DFT results

a-InGaZnO4 at a low density of 4.75 g/cm³, 24 In atoms, non-defective cell, melt-quench realization 6 / DFT (r2SCAN) (remark: not checked against measurements; a learned potential made the glass) / initial-state contribution to the indium 1s binding-energy shift, averaged over the 3 atoms bonded to 4 O and referenced to the average of all indium atoms: 0.39 eV / initial-state contribution to the indium 1s binding-energy shift, averaged over the 16 atoms bonded to 5 O and referenced to the average of all indium atoms: -0.01 eV / initial-state contribution to the indium 1s binding-energy shift, averaged over the 5 atoms bonded to 6 O and referenced to the average of all indium atoms: -0.21 eV
amorphous In-Ga-Zn oxide (In:Ga:Zn = 10:1:1), 60 In atoms, defect-free, quenched sample 2 / DFT (r2SCAN) (remark: not checked against measurements; a learned potential made the glass) / initial-state contribution to the indium 1s binding-energy shift, averaged over the 29 atoms bonded to 5 O and referenced to the average of all indium atoms: 0.08 eV / initial-state contribution to the indium 1s binding-energy shift, averaged over the 28 atoms bonded to 6 O and referenced to the average of all indium atoms: -0.13 eV